According to DFT-PBEsol, VReP2 (P-3m1) has a volume of 13 Å³ per atom.

At the PET-MAD-S 1.6 (machine-learned potential) level, the cesium silver bromide Cs5AgBr4 (I4/mmm, no. 139) shows a volume of 50 Å³ per atom.

According to DFT (LDA), SrNiTeO6 (P312, no. 149) has a volume of 13 Å³ per atom.

According to PET-OMAD-S (machine-learned potential), Li4Al4Si3Ge (P-43m, no. 215) has a volume of 17 Å³ per atom.